Simulation summary

Calculations on a Cl atom (bonded to B, and to Si of the surface; one of 2 alike) of intact adsorbed BCl3 on pristine (10-10) facet of β-phase Si3N4 (adsorbed at a surface density of 0.76 × 10¹⁴ per cm²) with HSE06 ΔSCF on r2SCAN+rVV10 geometries (remark: its lab check passed, but had no case like this; at best metastable, as a reacted form is lower; a bond of the surface opens) yield a core-level Cl 2p3/2 binding energy (from the vacuum level of the adsorbate-free surface, calibrated to one measured line) of 207.09 eV.
With r2SCAN ΔSCF on r2SCAN+rVV10 geometries, we obtain for a Cl atom (in Cl3Si; bonded to Si, and to Zr of the surface; Cl-Si 2.26 Å, Cl-surface Zr 2.66 Å) of the adsorbed product of the step SiCl3* → SiCl2* + Cl* (earlier: Si2Cl6 dissociates at its bond to SiCl3; SiCl3 = trichlorosilyl) on bare m-ZrO2(-111) surface (adsorbed at a surface density of 0.75 × 10¹⁴ per cm²) (remark: its lab check passed, but had no case like this; the product may have lower forms) a core-level Cl 2p3/2 binding energy (from the vacuum level of the adsorbate-free surface, calibrated to one measured line) of 204.12 eV.